First-principles data

r2SCAN+D3(BJ) predicts that Cu2SnSiP4 [I-4] has a formation energy of -0.10 eV per atom.
SevenNet-l3i5 (machine-learned potential) gives SrLaAg2Si2 [P-3m1] a bulk modulus of 54 GPa.
r²SCAN gives hexagonal Mn3Ge [P63/mmc] (-0.75% uniaxial strain along [0001]) (remark: without LO-TO splitting) a highest zone-center phonon frequency of 275 cm⁻¹.
r²SCAN predicts that SnHfGe₂O₈ [#35] has a formation energy of -2.25 eV per atom.
rev-vdW-DF2 gives Hf3ZrGeSi [C2] a formation energy of -0.75 eV per atom.
HSE gives TlAuScLi [#216] a calculated smallest direct gap of 1.210 eV.
HSE predicts that Al₂Cu₂RhPtTi₂ [#115] (remark: doubtful: it includes the strain energy of another functional's geometry) has a formation energy of -0.79 eV per atom.
HSE gives zinc aluminum telluride [#227] (remark: doubtful: it includes the strain energy of another functional's geometry) a formation energy of -0.52 eV per atom.
r2SCAN+D3(BJ) predicts that CuRh₂Zr [#225] (keeping the NbRh₂Cu lattice) has a density of states within about 0.2 eV of the Fermi level of 0.822 states/eV per atom and a mean Fermi velocity of 2.886 10⁵ m/s.
Stillinger-Weber (force field) predicts that ordered ZnSe₀.₂₅Te₀.₇₅ [#38] has a lowest optical phonon at the zone centre (negative if imaginary) of 65.70 cm⁻¹.
vdW-DF3-opt1 gives ZnIr₂Zr [#123] (-0.75% equibiaxial strain in (110)) a volume of 15.2 Å³ per atom.
r²SCAN predicts that Ni2Ge [P63/mmc] (+1% biaxial strain in the (11-20) plane) has a density of states within about 0.2 eV of the Fermi level of 0.594 states/eV per atom, an energy relative to the unstrained cell of 1.749 meV/atom and a mean in-plane stress, positive in tension of 2.178 GPa.